According to CCSD(T) with measured sublimation enthalpies, the reaction WCl5(g) + 5 HI(g) → W(s) + 5/2 I2(g) + 5 HCl(g) has a ΔHr at 298 K of 0.39 eV.